compound; symmetry; theory; remark; energy relative to the I-42m ordering [meV/atom]
Hg4SSeTe2; Ama2; DFT-r2SCAN; -; -5.098
orthorhombic Cu2CdSnTe4; Aem2, no. 39; r2SCAN+SOC; doubtful: it includes the strain energy of another functional's geometry; 53.59
Cu2GaMnSe4; Ama2; SOGGA11; "not the ground state; doubtful: it includes the strain energy of another functional's geometry"; 6.966
Li2HgBr4; Aem2; DFT-HSE06; -; 17.70
monoclinic Hg2SeTe; C2, no. 5; SevenNet-l3i5+D3(BJ) (machine-learned potential); -; 0.649
orthorhombic AgZn2GaO4; Ama2, no. 40; r2SCAN+rVV10; doubtful: it includes the strain energy of another functional's geometry; 46.80
orthorhombic MgCu2TiTe4; Amm2, no. 38; DFT-HSE06; doubtful: it includes the strain energy of another functional's geometry; 61.20
orthorhombic Ag2CdSiTe4; Ama2, no. 40; DFT (LDA); doubtful: it includes the strain energy of another functional's geometry; 78.68